Formula, Space group, Functional, Remark, Result
Cs2USeBr5, I4mm, HSE06, -, computed band gap 2.30 eV
Ta2O5, Pbam, r2SCAN, -, rate of change of the band gap with pressure 84.5 meV/GPa; computed V(dE_g/dV) -1.83 eV; computed change in the smallest direct energy gap per unit volumetric strain -1.83 eV; K 21.6 GPa
Y8SiP3Se4, R-3m, r2SCAN, -, real dielectric function ε1(633 nm) 4.7; imaginary part of the dielectric function at 633 nm 5.5
Sb₂Se₆Tl₃Y, C2/m, r2SCAN+rVV10, -, average volume per atom 28.4 Å³ per atom
alpha-B₂CaH₈, Fddd, r2SCAN, -, B quadrupolar coupling magnitude 0.239 MHz; max. NQR freq. (B) 0.132 MHz
SbF3, R-3, r2SCAN+rVV10 shifted to the HSE06 gap, -, energy at which direct absorption first reaches 1 per micrometre 6.29 eV; computed onset energy in excess of the band gap Eg 0.39 eV; energy at which direct absorption first reaches 10 per micrometre 6.76 eV; α at 589 nm (direct transitions only) 0.00 per μm; photovoltaic efficiency limit of a 0.5 μm film from direct optical transitions 0.0 %
Ac₂K₃S₆Y, C2/m, r2SCAN+rVV10, -, hole effective mass along the b axis 1.6 m0; hole effective mass along [100] 1.6 m0; hole effective mass perpendicular to the ab plane 4.2 m0
LaPSb₂, Pm, r2SCAN+rVV10, -, computed band gap 0.00 eV
CaGaIn₅, P4/mmm, r2SCAN, "metallic, and in good metals electrons carry most of the heat", K/G 3.68; longitudinal wave velocity 3.06 km/s; transverse speed of sound 1.37 km/s; vm 1.54 km/s; θD 155 K; minimum lattice thermal conductivity κ_min 0.37 W/mK
At₂Cl₂Cs₂Pb, I4/mmm, r2SCAN+rVV10, -, electric field gradient Vzz at Cs 0.82 ×10²¹ V/m²; asymmetry parameter of the electric field gradient at Cs 0.00; Cs quadrupolar coupling magnitude 0.068 MHz; max. NQR freq. (Cs) 0.014 MHz; electric field gradient Vzz at Pb -22.6 ×10²¹ V/m²; asymmetry parameter of the electric field gradient at Pb 0.00
F₁₂Hg₃MgRb₂, R3̄m, HSE06, -, computed energy gap for one spin direction 4.77 eV
Rb2ZrAs2, Ibam, r2SCAN+rVV10, -, Zr quadrupolar coupling magnitude 42.9 MHz; max. NQR freq. (Zr) 12.8 MHz; electric field gradient Vzz at As 9.83 ×10²¹ V/m²; asymmetry parameter of the electric field gradient at As 0.28; As quadrupolar coupling magnitude 73.9 MHz; max. NQR freq. (As) 37.4 MHz